crystal; system; method; remark; quadrupole coupling C_Q of ¹¹⁵In [MHz]; field-gradient asymmetry η
amorphous InGaZnO4 of low density (4.75 g/cm³); In atom (bonded to 6 O at 2.09 to 2.35 Å), defect-free, quenched sample 8; r2SCAN meta-GGA; "such values missed their lab check, which had only other elements; a learned potential made the glass"; -131; 0.77